Within PBEsol, Mg4ZnS5 (R-3m) is found to have a k (193 nm) of 2.407.